| formula | symmetry | case | theory | result |
|---|---|---|---|---|
| Sb2SnSe5 | P1 | -2.4% biaxial strain in the (001) plane | SCAN+rVV10 | strain-induced change in total energy 2.735 meV atom⁻¹; average in-plane stress (σxx + σyy)/2 (tensile > 0) -0.572 GPa |
| Ti2ZnN | P63/mmc | +1.2% uniaxial strain along [1-100] | PBEsol | wavenumber of the lowest-lying optical phonon at the Brillouin zone centre (negative if imaginary) 83.59 1/cm |
| Ga2Al3P4As | Imm2 | at 8 GPa | LDA | wavenumber of the lowest-lying optical phonon at the Brillouin zone centre (negative if imaginary) 69.79 1/cm |
| LaHfBiO6 | P312 | - | SevenNet-l3i5 (machine-learned potential) | enthalpy of formation -2.48 eV per atom |
| MoIrZn | P4mm | - | PBEsol | bulk modulus 216 GPa |
| V6MoW3 | Amm2 | - | HSEsol | volume per atom 13.7 Å^3/atom |
| MgZnO2 | P4/mmm | - | PBEsol | volume per atom 9.5 Å^3/atom |
| In2Al3P5 | I-4m2 | - | PBEsol | enthalpy of formation -0.41 eV per atom |